First-principles data

| Crystal | Space group | Case | Theory | Remark | Result |
|---|---|---|---|---|---|
| Pd$_4$BiP | #8 | - | PET-MAD-S 1.6 (machine-learned potential) | - | shear modulus (Hill average) 18.03 GPa; Young's modulus (Hill average) 51.41 GPa; highest zone-centre vibration of the computed cell 327.4 cm⁻¹; Poisson's ratio (Hill average) 0.426; longitudinal speed of sound in a polycrystal 3.616 km/s; transverse speed of sound in a polycrystal 1.299 km/s |
| B1 niobium(IV) carbide | - | Sc incorporated on the Nb sublattice, 1 of 16 replaced | r2SCAN meta-GGA | doubtful | substitution energy -0.70 eV |
| TaNbMo2 | P4/mmm | Hf substituting for Ta, 1 in 8 | r2SCAN meta-GGA | - | density of states within about 0.4 eV of the Fermi level 0.738 states/eV per atom |
| CsSrBiBr$_6$ | #149 | neutral Bi-on-Br antisite, 27-atom supercell | r2SCAN meta-GGA | - | calculated widest gap near the Fermi level 1.460 eV; calculated gap between filled and empty levels 1.460 eV |
| Ag$_2$Cu | #129 | (110) surface, d$_{slab}$ = 8.0 Å | HSE06 hybrid DFT | - | density of states within about 0.2 eV of the Fermi level 0.250 states/eV per atom |
| Mn$_5$Fe$_7$Pd$_2$Ni$_2$ | #6 | neutral Mn-on-Pd antisite (next to 10 Fe and 2 Mn), 32-site supercell, all Δμ = 0 relative to the elemental phases | r2SCAN meta-GGA | doubtful: it includes the strain energy of another functional's geometry | formation energy 0.30 eV |
| La$_4$GeSb | - | (001)-oriented slab, ~9 Å thick, indexed on the ordered crystal's axes, outermost Sb replaced by Bi | vdW-DF3-opt2 | - | density of states within about 0.2 eV of the Fermi level 1.438 states/eV per atom |
| MgCdZn3Te5 | Cm | (010) surface, 6.6 Å film | r2SCAN meta-GGA | - | electron affinity 3.47 eV |